formula  symmetry  method  bulk modulus B0 [GPa]  expt.
trigonal Be2MgTe2Se  P3m1  r²SCAN+rVV10  57  -
rhombohedral Ag6RbCl12  R-3  r²SCAN+rVV10  23  -
Cu17Te3S10  C2  DFT (r2SCAN)  78  -
rhombohedral Sc2Ba3O6  R-3c  DFT (r2SCAN)  100  -
tetragonal Ga5Ru4Ti  P4/nmm  DFT (r2SCAN)  196  -
monoclinic Y2La4O9  C2/m  DFT (r2SCAN)  136  -
Li15Hf8N16  P3m1  DFT (r2SCAN)  146  -
monoclinic BeGe20Si10N40  Pm  DFT (r2SCAN)  212  -
trigonal Zr4P2Te3  P-3m1  r²SCAN+rVV10  55  -
cubic Al6Sr4O13  I-43m  DFT (r2SCAN)  93  -
TiNiH3  Cmcm  DFT (r2SCAN)  164  -
trigonal AlSiAs  P3m1  DFT (r2SCAN)  81  -
orthorhombic AsPSe3  Pnn2  r²SCAN+D4  17  -
trigonal CuGe10MoTe8Se4  P3m1  r²SCAN+rVV10  42  -
cubic In4Ni12N3  Im-3m  DFT (r2SCAN)  184  -
monoclinic Sn2InTe2Br  P21/m  r²SCAN+rVV10  25  -
rhombohedral PbCa2Li6O6  R-3  DFT (r2SCAN)  94  -
rhombohedral lead hafnate  R3c  DFT (r2SCAN)  95  PbHfO3 (orthorhombic perovskite, Pbam): bulk modulus 142 GPa
V2Si4O13  P1  DFT (r2SCAN)  17  -
monoclinic Hf3SiS8  C2/m  r²SCAN+rVV10  33  -
trigonal AgNdCl4  P3  r²SCAN+rVV10  56  -
triclinic Nb4Cu2O11  P1  DFT (r2SCAN)  144  -
Sr2NiF6  Pbca  r²SCAN+U+rVV10  62  -
tetragonal Nb4SrNa3O12  P42mc  DFT (r2SCAN)  142  -